| compound | system | functional | remark | result |
|---|---|---|---|---|
| otherwise H-covered 4H-SiC(11-20) | reaction SiH3* → SiH2* + H* (decomposition of an adsorbed fragment; the group's H moves to a surface C atom that is bonded to its site) at two bonded surface atoms (Si-SiH3 and bare C), 1.07 nm² cell | rev-vdW-DF2//r2SCAN+rVV10 | not checked against measurements | reaction energy (ΔE_rxn) -0.56 eV |
| W on In's site near the interface of amorphous Al2O3 on amorphous In3GaZn2O8 | 0.3 Å into the amorphous In3GaZn2O8 from interface 1 | DFT-r2SCAN | one site in one model; one charge is only metastable; the glass itself may hold the carrier; the same calculation in HSE06 missed its lab check | thermodynamic transition level ε(+3/+1) relative to the valence band maximum of amorphous In₃GaZn₂O₈ 2.05 eV; thermodynamic transition level ε(+2/+1) relative to the valence band maximum of amorphous In₃GaZn₂O₈ 1.85 eV |